formula & space group & system & theory & remark & result \\
\hline
TiC₂N₆H₁₂F₆ & C2/m & - & r2SCAN+rVV10 & - & vibrational free energy (50 K) 197 meV/atom; vibrational free energy (100 K) 195 meV/atom; vibrational free energy (200 K) 188 meV/atom; vibrational free energy (298 K) 176 meV/atom; vibrational free energy (600 K) 116 meV/atom; vibrational free energy (1000 K) -4 meV/atom \\
CaO₄Sc₂ & Cmcm & - & DFT-r2SCAN & - & electronic permittivity 4.21; ionic permittivity 16.2; refractive index 2.05; birefringence 0.066; reflectance below the gap 0.119; electronic polarisability 10.2 Å³ per formula unit \\
GaO₆ScTe & P-31c & - & DFT-r2SCAN & - & electronic permittivity 4.00; ionic permittivity 10.4; refractive index 2.00; birefringence 0.069; reflectance below the gap 0.111; electronic polarisability 12.0 Å³ per formula unit \\
Zr3Al3C5 & P63/mmc & - & DFT-r2SCAN & has imaginary modes; without LO-TO splitting & top optical phonon 790 cm⁻¹ \\
InO₄Ru & P2/c & T = 300 K & DFT-r2SCAN & - & lattice thermal conductivity 14 W/(m K); isotopically pure lattice thermal conductivity 14 W/(m K); lattice thermal conductivity in 100 nm grains 8.0 W/(m K); lattice thermal diffusivity 5.2 mm²/s; isochoric heat capacity 2.69 MJ/(m³ K); heat capacity weighted anharmonic linewidth percent of frequency 1.1 \\
stannite Cu₂HgSe₄Sn & - & - & DFT-r2SCAN & - & mean linear thermal expansion at 300 K 9.7 ppm/K; mean linear thermal expansion from 300 to 1000 K 10.2 ppm/K; fully quasi harmonic thermal expansion at 300 K 10.3 ppm/K; electrons part of thermal expansion 0.1 ppm/K; mean Gruneisen parameter at 300 K 1.07; thermal pressure at 300 K 1.7 MPa/K \\
B₄CuLi₆O₁₀ & P-1 & - & DFT-HSE06 & - & electronic permittivity 2.58; refractive index 1.61; birefringence 0.156; reflectance below the gap 0.054; electronic polarisability 16.4 Å³ per formula unit \\
CsY(SeO3)2 & Pa-3 & - & DFT-HSE06 & - & electronic permittivity 3.07; refractive index 1.75; birefringence 0.000; reflectance below the gap 0.075; electronic polarisability 16.9 Å³ per formula unit \\
CHf₄N₃ & Pm-3m & - & PBEsol + spin-orbit coupling & - & superconducting gap 0.47 meV; gap spread 44 %; London penetration depth 33 nm; coherence length 280 nm; Sommerfeld coefficient with phonon enhancement 7.7 mJ/(K² mol of formula units); states of both spins at Fermi level 0.26 per eV per atom \\
Hf₃O₈Zr & P-1 & - & DFT-r2SCAN & - & vibrational free energy (50 K) 69 meV/atom; vibrational free energy (100 K) 67 meV/atom; vibrational free energy (200 K) 59 meV/atom; vibrational free energy (298 K) 44 meV/atom; vibrational free energy (600 K) -38 meV/atom; vibrational free energy (1000 K) -203 meV/atom \\
LuTa3O9 & P21/m & - & DFT-r2SCAN & - & nearest neighbours (Ta–O) 1.84 Å; nearest neighbours (Lu–O) 2.26 Å \\
Hf₂S₆Zr & C2/m & T = 300 K & r2SCAN+rVV10 & - & cubic forces at classical thermal displacements percent of harmonic 17; four phonon percent of heat carrying phonons scattering 9; tunnelling percent of conductivity 2 \\
Ca₆N₂Se₃ & R-3c & - & DFT-r2SCAN & without LO-TO splitting & top optical phonon 546 cm⁻¹ \\
LiNbO3-type MnO₃Sn & - & T = 300 K & r2SCAN+U & - & lattice thermal conductivity 11 W/(m K); isotopically pure lattice thermal conductivity 11 W/(m K); lattice thermal conductivity in 100 nm grains 6.0 W/(m K); lattice thermal diffusivity 4.0 mm²/s; isochoric heat capacity 2.76 MJ/(m³ K); heat capacity weighted anharmonic linewidth percent of frequency 1.9 \\
olivine-type Ca₂S₄Si & - & - & DFT-r2SCAN & - & Frohlich mass (hole) 2.3 m_e; Frohlich mass (electron) 1.4 m_e \\
Ag6GeO4(SO4) & I41/amd & - & DFT-r2SCAN & without LO-TO splitting & top optical phonon 1079 cm⁻¹ \\
AgCdInSe₃ & Cm & - & HSE06 + spin-orbit coupling & - & undoped carriers of each sign (600 K) 1.7e+16 per cm³; undoped carriers of each sign (900 K) 3.2e+17 per cm³ \\
Ag₂HfS₆Sc₂ & P-31m & - & DFT-r2SCAN & - & highest phonon frequency 368 cm-1; highest longitudinal phonon frequency at gamma 365 cm-1; mean phonon frequency 190 cm-1; Debye temperature of the mean phonon frequency 365 K; widest phonon gap 13 cm-1; zero point energy 35.4 meV/atom \\
K₂O₅S₂ & P2₁/m & - & DFT-r2SCAN & - & rms displacement along one axis at 0 K (K) 0.065 Å; rms displacement along one axis at 0 K (S) 0.055 Å; rms displacement along one axis at 0 K (O) 0.079 Å \\
O₃U & P2₁2₁2₁ & T = 600 K & DFT-r2SCAN & - & lattice thermal conductivity within one 100 nm grain (a) 2.0 W/(m K); lattice thermal conductivity within one 100 nm grain (b) 2.1 W/(m K); lattice thermal conductivity within one 100 nm grain (c) 1.5 W/(m K) \\
F₈Mn₂Zr & I-4 & - & r2SCAN+U and HSE06 & - & largest shear thickness coupling k2 2.7 %; largest clamped film e31f 0.80 C/m²; largest harvesting figure 7.2 GPa \\
LaMg₂N₄Ta & Pmn2₁ & - & DFT-r2SCAN & - & elastic constant (C11) 201 GPa; elastic constant (C12) 111 GPa; elastic constant (C13) 109 GPa; elastic constant (C22) 133 GPa; elastic constant (C23) 73.8 GPa; elastic constant (C33) 170 GPa \\
HfRuIrAl & F-43m & holes & HSE06 + spin-orbit coupling & - & Seebeck coefficient at 300 K (doping 1e+18 per cm³) 350 μV/K; Seebeck coefficient at 300 K (doping 1e+19 per cm³) 164 μV/K; Seebeck coefficient at 300 K (doping 1e+20 per cm³) 53 μV/K \\
Cl₂CuO₆Se₂Sr₂ & P2₁/c & - & r2SCAN and HSE06 & - & electronic permittivity 3.34; ionic permittivity 8.15; refractive index 1.83; birefringence 0.115; reflectance below the gap 0.086; electronic polarisability 22.2 Å³ per formula unit \\